Simulation summary

When Mo2V (No. 11) is calculated with PET-OMAD-S (machine-learned potential), the incompressibility is 232 GPa.
When FeTi2 (110) (No. 139) (8.3 Å film) is calculated with rMS-RPBEl (remark: doubtful: it includes the strain energy of another functional's geometry), the γ_surf is 2.08 J/m^2.
When S substituting for As in chalcopyrite ZnSnAs2 (I-42d) (1 in 16) is calculated with DFT-PBEsol, the theoretical energy gap between occupied and unoccupied states is 0.000 eV.
We ran DFT-PBEsol on the (010) surface of MoSi3C4 (Cm) (4.6 Å film) and found that its density of electronic states g(E) within roughly 0.2 eV on either side of the Fermi level is 0.249 states/eV per atom.
When B on the N site (BN) in CHf4N (No. 109) (1 in 6) is calculated with DFT-HSE06, the density of electronic states g(E) within roughly 0.4 eV on either side of the Fermi level is 0.369 states/eV per atom.
When LaRu3Ta2 (No. 123) is calculated with DFT-HSE06, the density of electronic states g(E) within roughly 0.4 eV on either side of the Fermi level is 0.468 states/eV per atom.
When C on the B site (CB) in ordered Sr0.5Ca0.5Pt4B (No. 191) (16.7% C) is calculated with DFT (LDA), the density of electronic states g(E) within roughly 0.4 eV on either side of the Fermi level is 0.493 states/eV per atom.
We ran BEEF-vdW on CuNbRu (110) (No. 107) (6.8 Å film) and found that its theoretical E_gap is 0.00 eV.
When the (010) surface of YC (C2/m) (3.5 Å film) is calculated with DFT-HSE06 (remark: doubtful: it includes the strain energy of another functional's geometry), the γ_surf is 1.29 J/m^2.
We ran DFT-HSE06 on the (10-10) surface of LiYbCu2P2 (P-3m1) (10.2 Å film) and found that its density of electronic states g(E) within roughly 0.2 eV on either side of the Fermi level is 0.325 states/eV per atom.
We ran DFT-r2SCAN on Zn on the Si site (ZnSi) in chalcopyrite cadmium silicon phosphide (1 in 8) and found that its substitutional energy is 1.85 eV.
We ran DFT-r2SCAN on BaCoFeP2 (No. 119) and found that its ΔEf is -0.82 eV atom⁻¹.
We ran DFT-PBEsol on ordered Zn0.5Cd0.5S0.25Se0.5Te0.25 (No. 38) and found that its ΔEf is -0.54 eV atom⁻¹.
We ran r2SCAN+D3(BJ) on a neutral O monovacancy (VO) (site 3 of 4) in IO2 (No. 14) (24-atom cell) and found that its average nearest-neighbor outward relaxation at the defect site is -0.088 Å and its maximum host-atom displacement is 0.391 Å.
We ran DFT-r2SCAN on InSe4Y5 (100) (No. 87) (9.2 Å film) and found that its average nearest-neighbor distance ⟨dNN⟩ is 2.809 Å, its slab thickness between the outermost nuclei is 8.471 Å and its shortest interatomic distance is 2.727 Å.
When Re on the In site (ReIn) in A15 InNb3 (1 in 8) is calculated with DFT-PBEsol (remark: doubtful), the substitutional energy is -0.98 eV.
When TaTi2W4Cr (C2/m) is calculated with DFT-r2SCAN, the atomic volume is 15.6 Å^3/atom.
When FePt2W (100) (No. 139) (7.5 Å film) is calculated with DFT-PBEsol, the density of electronic states g(E) within roughly 0.2 eV on either side of the Fermi level is 0.768 states/eV per atom, the spin polarization near the Fermi level is -30.15 % and the largest atomic spin magnetic moment is 2.601 Bohr magnetons.
We ran DFT (LDA) on a two-dimensional crystal of AlPSSi (No. 156) (2 layers) and found that its cleavage energy Ecl is 0.16 J/m^2.
We ran mBEEF on a neutral O vacancy (site 1 of 3) in HfSn3O8 (Immm) (24-atom cell) and found that its theoretical maximum bandgap in the neighbourhood of the Fermi energy is 0.863 eV and its theoretical energy gap between occupied and unoccupied states is 0.863 eV.
We ran vdW-DF2 on N on the S site (NS) (site 2 of 7) in ordered HfNbS3.5Te0.5 (No. 8) (1 in 14) and found that its density of electronic states g(E) within roughly 0.4 eV on either side of the Fermi level is 0.420 states/eV per atom.
We ran DFT-PBEsol on Al on the In site (AlIn) in AsGaIn2Sb2 (No. 119) (1 in 10) and found that its substitutional energy is -0.23 eV.
When CoSn4 (110) (No. 68) (10.9 Å film) is calculated with DFT (LDA), the density of electronic states g(E) within roughly 0.2 eV on either side of the Fermi level is 0.526 states/eV per atom.
When a neutral H interstitial (H_i) in SSe2Zn3 (No. 156) (36-atom cell) is calculated with BLYP (remark: doubtful: the moment doesn't fit the electron count, so bands are partly filled on this k-mesh), the total magnetization of the cell is 0.875 Bohr magnetons and the largest atomic spin magnetic moment is 0.307 Bohr magnetons.
When BiO6ScSr2 (010) (No. 14) (8.7 Å film) is calculated with r2SCAN+D3(BJ)-ATM, the IP is 6.17 eV.
When a neutral Zr-on-Ta antisite (ZrTa) in ordered Hf0.5Zr0.5TaGe (No. 107) (30-atom cell) is calculated with DFT-r2SCAN, the density of electronic states g(E) within roughly 0.4 eV on either side of the Fermi level is 0.494 states/eV per atom.
We ran vdW-DF-C09 on HfO6PbSr2 (010) (No. 14) (8.8 Å film) and found that its E_vac − E_CBM is 4.31 eV.
When a neutral Sb vacancy (site 1 of 2) in In5AsSb4 (Cm) (30-atom cell) is calculated with DFT-r2SCAN, the average nearest-neighbor outward relaxation at the defect site is -0.268 Å and the maximum host-atom displacement is 0.913 Å.
We ran MVS on Pd on the Ni site (PdNi) (next to 6 Pr and 3 Zn) in NiPrZn (No. 189) (16.7% Pd) (remark: doubtful: the cells may be in different spin or electronic states, so their differences needn't come from the stated change) and found that its density of electronic states g(E) within roughly 0.4 eV on either side of the Fermi level is 0.978 states/eV per atom, its spin polarization near the Fermi level is 37.42 %, its total magnetization of the cell is 15.16 Bohr magnetons and its largest atomic spin magnetic moment is 2.053 Bohr magnetons.
We ran DFT-PBEsol on N on the O site (N_O) (site 1 of 3) in B-vanadium(V) oxide (No. 15) (5% N) (remark: doubtful) and found that its theoretical maximum bandgap in the neighbourhood of the Fermi energy is 0.499 eV. When undoped V2O5 (orthorhombic, Pmmn) is measured, the band gap is 2.24 eV (semiconducting state, below transition temperature).
When HfN4V3 (No. 221) is calculated with DFT-PBEsol, the theoretical E_gap is 0.00 eV.
When FeIrRuSi (110) (No. 216) (4.2 Å film) is calculated with r2SCAN+rVV10, the theoretical E_gap is 0.00 eV.